Simulation summary

gaseous ZrCl3(O2CH)⁻, doublet, anion of: trichloro(formato)zirconium by ωB97X-D3(BJ) → smallest Cl-Zr-O angle 87 degrees, largest Cl-Zr-O angle 143 degrees, O-Zr-O angle 57 degrees
NH$_{2}$/β-Si$_{3}$N$_{4}$(0001) with 6.0 F nm⁻² and 6.0 NH nm⁻², non-dissociative adsorption, θ = 0.67 nm⁻² by ωB97M-V//r²SCAN+rVV10 (remark: not checked against measurements) → adsorption energy (negative if bound) -0.36 eV
amorphous In-Ga-Zn oxide (In:Ga:Zn = 2:2:1), O atom (bonded to 4 In at 2.11 to 2.28 Å), defect-free, quenched sample 7 by DFT (r2SCAN) (remark: such values missed their lab check; a learned potential made the glass; the sign means little, as η is near 1) → quadrupole coupling C_Q of ¹⁷O 2.02 MHz, field-gradient asymmetry η 0.94
amorphous Ga-Zn-O with Ga:Zn = 2:1, O atom (neighbours Ga at 1.82 Å (which has 4 O), Ga at 1.90 Å (3 O), Ga at 1.90 Å (4 O); 2.93 Å from the defect) at an O vacancy holding one H (charge 0; as H on metal; the missing O was bonded to 3 Ga; nearest metals Ga at 1.6 Å, Ga at 1.9 Å, Ga at 2.1 Å, Ga at 3.6 Å and Ga at 3.6 Å) by DFT (r2SCAN) (remark: a learned potential made the glass; this form is never the stable one in HSE06) → net s spin on the atom (in its PAW sphere) 0.010 electrons, net p spin on the atom (in its PAW sphere) 0.076 electrons
gas-phase reaction Al(CH3CH(CH2)CH3)2(N(CH3)2) → AlH(CH3CH(CH2)CH3)(N(CH3)2) + CH3C(CH2)CH3 by transition-state theory on PBE0-D3(BJ) with Lindemann falloff (remark: the same calculation in ωB97M-V missed its lab check on main-group rates) → log10 of the rate constant in s⁻¹ (300 °C, in 100 Pa of N2) 1.4
4-layer stack of GaSe in AbbA BccB AbbA BccB stacking, stacking notation starts at the bottom, capitals mark anions by HSE06 on r²SCAN+rVV10 geometries (remark: not checked against measurements) → calculated band gap 2.1 eV
reaction Ti(N(CH3)2)2(NH)Cl2* → Ti(N(CH3)2)2Cl2* + NH* on N/Ti-terminated TiN(100) by harmonic transition-state theory on rev-vdW-DF2 (remark: this method missed its lab check on barriers) → log10 of the forward rate constant in s⁻¹ (200 °C) -9.9, log10 of the forward rate constant in s⁻¹ (300 °C) -5.9, log10 of the forward rate constant in s⁻¹ (400 °C) -3.1, log10 of the backward rate constant in s⁻¹ (300 °C, per site at unit coverages) 2.6
cuprite Cu$_{2}$O, C dopant on an O site (C$_{\mathrm{O}}$), chemical potentials referenced to the elemental phases by hybrid DFT (HSE06) (remark: not checked against measurements) → formation energy with Fermi level in mid gap 5.34 eV, most stable charge with Fermi level in mid gap -1 e, formation energy with Fermi level at valence band top (charge +1) 5.46 eV, formation energy with Fermi level at valence band top (charge 0) 5.49 eV, formation energy with Fermi level at valence band top (charge -1) 6.36 eV, formation energy with Fermi level at valence band top (charge -2) 8.07 eV
gaseous GaCl(OMe)⁺, cation of: chloro(methoxo)gallium by ωB97M-V//ωB97X-D3(BJ) → ground-state spin multiplicity 1
dried a-SiO$_{2}$ with strained, exposed Si atoms and 1.4 free OH groups per nm², surface Si atom (bonded to 4 O, and to N of the adsorbate; 1.0 Å below the adsorbate-free surface's top heavy atom) beside intact adsorbed HfCp(NMe2)3, surface coverage 0.69 nm⁻² by HSE06 ΔSCF on r²SCAN+rVV10 geometries (remark: its lab check passed, but had no case like this; one small patch, and a learned potential made the glass; the surface is metastable, as it has a lower form; partly dissociated, with a bond stretched by over 18%) → core-level Si 2p3/2 binding energy (from the vacuum level of the adsorbate-free surface, calibrated to one measured line) 108.46 eV, core-level Si 2p3/2 binding-energy shift (relative to the substrate's own line) -0.39 eV
am-InGaZnO$_{4}$, O atom (neighbours Ga at 1.95 Å (which has 4 O), Zn at 2.04 Å (4 O), Zn at 2.07 Å (5 O), In at 2.10 Å (5 O)), pristine, quenched model 1, 1 eV broadening, energies calibrated against the measured ZnO peak by r²SCAN with a full core hole (remark: such values missed their lab check; a learned potential made the glass) → onset of the O K-edge absorption (where the cross-section reaches 0.25 Mb) 531.98 eV, centroid of the O K-edge absorption (over 528 to 548 eV) 538.54 eV, peak energy of the O K-edge absorption (1st of 3 peaks) 534.9 eV, peak energy of the O K-edge absorption (2nd of 3 peaks) 538.7 eV, peak energy of the O K-edge absorption (3rd of 3 peaks) 540.0 eV
OH⁻-induced splitting of the Si–N bond of the water-solvated silicon nitride cluster Si(NH$_{2}$)$_{2}$F-N(SiH$_{3}$)$_{2}$, 3 additional explicit H₂O, etchant at 1 mol L⁻¹, associative reaction path by ωB97M-V/C-PCM//B3LYP-D4 (remark: this method missed its lab check; the change with temperature is unreliable; probably overstates the barrier, as another protonated group would leave first; ωB97M-V's Si-N barriers are far below those from measured etch rates) → log10 of the Eyring rate per bond in s⁻¹ (80 °C, 1 mol/L of etchant) 3.9
Σ37 (43-70)[0001] symmetric tilt grain boundary in hcp Ru by DFT (r2SCAN) (remark: not checked against measurements; the work of separation may be too high; may not be converged; may depend on the cell's size) → work of separation 5.76 J/m²
amorphous Ga-Zn-O with Ga:Zn = 1:5, Zn atom (with a share of the trapped electrons; neighbours O at 1.97, 1.97 and 2.01 Å; nearest metal Zn at 2.51 Å; 5.08 Å from the defect) at an O vacancy holding one H (charge -1; as H on metal; the missing O was bonded to 4 Zn; nearest metals Zn at 1.8 Å, Zn at 1.8 Å, Zn at 2.2 Å, Zn at 2.7 Å and Zn at 3.3 Å) by DFT (r2SCAN) (remark: not checked against measurements; a learned potential made the glass; metals trap two of the electrons, and in HSE06 such forms are almost never as stable as charge +1; without the cell's charged background, about 0.2 eV higher per unit of positive charge; with the core hole its sign may differ) → initial-state Zn 1s binding-energy shift (relative to its element's mean in the defect-free film) 0.13 eV, initial-state Zn 1s binding-energy shift (relative to the same atom without the defect) 0.58 eV
combined attack of HF and H$_{3}$O⁺ on a Si(NH$_{2}$)$_{3}$-NHCH$_{3}$ cluster representing SiCN with Si–N bond rupture in aqueous medium, explicit solvation by 3 extra waters, 1 molar etchant in preassociated form, associative channel by B3LYP-D4/C-PCM (remark: this method missed its lab check; probably overstates the barrier, as another protonated group would leave first; ωB97M-V's Si-N barriers are far below those from measured etch rates) → Gibbs energy rise at 25 °C (between the two points that set ωB97M-V's barrier) 37.8 kJ/mol
free-standing (0001) film of 5 cation layers cut from layered hexagonal (P63/mmc) AlN, indices in the a, b, c = 3.3, 3.3, 4.1 Å setting, adsorbate-free by r²SCAN+rVV10 (remark: not checked against measurements; the k-mesh can miss a band edge) → electron affinity (from the bulk band edge, mean of both faces) 0.96 eV
SiC (F-43m), slip by 1/2[1-10] on (111), in the shuffle set, under 2% tensile biaxial strain in the plane by DFT (r2SCAN) (remark: not checked against measurements) → unstable stacking fault energy (relaxed only along the normal) 4201 mJ/m², fraction of the slip at the energy's maximum (relaxed only along the normal) 0.5, greatest restoring stress (relaxed only along the normal) 43.70 GPa
Ni diffusion along the Σ9 (221)[1-10] symmetric tilt grain boundary in fcc Ag by RPBE (remark: the same calculation in r2SCAN missed its lab check; may depend on the cell's width) → segregation energy from its most stable site in bulk Ag (negative if bound) -0.04 eV
sapphire (Al$_{2}$O$_{3}$), C–N complex (C$_{\mathrm{Al}}$–N$_{\mathrm{O}}$), q = 0, point group C1 by HSE06 at r²SCAN's lattice → bond length C-N (at the defect) 1.292 Å
N1 Ta1 (P-62m) by PBEsol on rescaled r²SCAN geometries → energy of formation -1.3 eV per atom [measured: N1 Ta1 (hexagonal): formation enthalpy = -251 kJ/mol (298 K)]
gaseous SiCl(NMe2)3, name: chlorotris(dimethylamino)silane by ωB97M-V without VV10//ωB97X-D3(BJ) → dipole moment 2.23 D
amorphous In-Ga-Zn oxide (In:Ga:Zn = 2:3:1), nearest metal to an H on metal at interstitial H (charge -1) by DFT (r2SCAN) (remark: such values missed their lab check; a learned potential made the glass; most sites include a lasting rearrangement of the glass; most sites probably have a lower form) → size of the quadrupole coupling C_Q of ⁷¹Ga (mean over 4 sites where that is Ga) 16.7 MHz, size of the quadrupole coupling C_Q of ⁷¹Ga (lowest of 4 sites where that is Ga) 10.0 MHz, size of the quadrupole coupling C_Q of ⁷¹Ga (highest of 4 sites where that is Ga) 26.1 MHz, scatter (1σ) of the size of the quadrupole coupling C_Q of ⁷¹Ga (over 4 sites where that is Ga) 7.2 MHz
polar Pca2₁ HfO$_{2}$ with cation-site fractions of 12.5% Gd and 12.5% Nb, relaxed lattice parameters and positions (zero stress), one Hf$_{24}$Gd$_{4}$Nb$_{4}$O$_{64}$ SQS, no configurational averaging by DFT (LDA) (remark: not checked against measurements) → lattice constant a 5.205 Å, lattice constant b 5.011 Å, lattice constant c 5.031 Å
Si, Ge–Zn complex (Ge$_{\mathrm{Si}}$–Zn$_{\mathrm{Si}}$), charge +1, spin 3/2, about C3v symmetry, nucleus: Si with 3 Si at 2.34 Å and 1 Zn at 2.44 Å, 2.44 Å from the atom with the most spin, mean of 3 alike by hybrid DFT (HSE06) (remark: the ground state is unsure; probably depends on the cell's size; sensitive to the k-mesh) → net spin on the atom (in its Voronoi cell) 0.242 electrons, net s spin on the atom (in its PAW sphere) 0.007 electrons, net p spin on the atom (in its PAW sphere) 0.100 electrons, net d spin on the atom (in its PAW sphere) 0.005 electrons
gas-phase ion-pair formation e⁻ + MoMe(CO)2 → Mo(CO)2⁺ + CH3⁻ + e⁻ by CCSD(T)//ωB97X-D3(BJ) (remark: not checked against measurements; some of this molecule's thresholds have a large triples correction) → thermochemical threshold energy at 0 K 9.33 eV
gaseous TaOBr, name: bromooxotantalum by ωB97X-D3(BJ) (remark: a ground state's spin is unsure) → Ta-O distance 1.700 Å, Ta-Br distance 2.453 Å, Br-Ta-O angle 118 degrees
amorphous indium gallium zinc oxide (In:Ga:Zn = 1:1:4 in atomic ratio) with interstitial hydrogen, structure 4, 156 atoms per cell, E$_{F}$ = E$_{C}$, μ = ½E(H$_{2}$) by HSE06 (relaxed in HSE06) (remark: a learned potential made the glass; the activation energy is too high, to judge by measurements) → lowest formation energy plus long-range migration barrier (charge +1) 0.34 eV
Cu(110) (clean surface), tetrakis(dimethylamido)hafnium adsorbed on a full inhibitor layer of butanethiol (bound by BuSH → C4H9S* + ½ H2; 5.6 per nm²), at a gas pressure of 10 Pa, in a 1.08 nm² simulation cell by transition-state theory on r²SCAN+rVV10 (remark: not checked against measurements; with estimated vibrations) → log10 of the equilibrium fractional coverage by the intact molecule, ignoring reactions (250 °C) -10.9
formation of RuO(C$_{6}$H$_{6}$) and N$_{2}$ from Ru(C$_{6}$H$_{6}$) and N$_{2}$O by gas-phase O-atom transfer by PW6B95-D3(BJ) on a saddle from the learned potential OrbMol-v2 (remark: not checked against measurements; DFT didn't confirm this saddle) → transition-state electronic energy relative to the separated reactants (triplet path, step 1 of 2) -9.6 kJ/mol
TiBr4* + AlCl3* ⟶ AlBrCl3* + TiBr3* step at the Al-terminated γ-TiAl (110) slab by harmonic transition-state theory on optB88-vdW//rev-vdW-DF2 (remark: the same calculation in rev-vdW-DF2 missed its lab check on barriers; close to its periodic image, so may depend on the cell's size; further bonds break past the saddle) → log10 of the forward rate constant in s⁻¹ (200 °C, per site at unit coverages) 2.8, log10 of the forward rate constant in s⁻¹ (300 °C, per site at unit coverages) 4.4, log10 of the forward rate constant in s⁻¹ (400 °C, per site at unit coverages) 5.6, log10 of the backward rate constant in s⁻¹ (300 °C, per site at unit coverages) 9.4
bare Mo(110), reaction [C5H7O2]* + Mo(PhEt)2 → [C5H7O2]Mo(PhEt)* + PhEt (Mo(PhEt)2 = bis(ethylbenzene)molybdenum) at a full inhibitor layer of acetylacetone (enol) (bound by Hacac → C5H7O2* + ½ H2; 3.3 per nm²), 1.54 nm² cell, gas at 10 Pa by transition-state theory on optB88-vdW//r²SCAN+rVV10 (remark: not checked against measurements; from a constrained structure, not a true saddle; the true top may be higher; with estimated vibrations) → log10 of the net rate per site in s⁻¹, ignoring competing reactions (150 °C) -14.8, log10 of the net rate per site in s⁻¹, ignoring competing reactions (250 °C) -11.7, log10 of the net rate per site in s⁻¹, ignoring competing reactions (350 °C) -9.6
oxidation of the Ge-Si bond in the SiGe cluster model GeH$_{3}$-SiH$_{3}$ by aqueous peracetic acid, 3 additional explicit water molecules, 1 M etchant, single-step oxidation by LC-ωPBE-D3(BJ)/SMD//B3LYP-D4 (remark: this method missed its lab check) → Gibbs energy of the reactant complex relative to the separated reactants (25 °C) 22.6 kJ/mol, Gibbs energy of the transition state relative to the separated reactants (Ge-O forms, Si-O forms, Ge-Si breaks, O-O breaks and H transfer, 25 °C) 131.8 kJ/mol, Gibbs energy of the product complex relative to the separated reactants (25 °C) -406.2 kJ/mol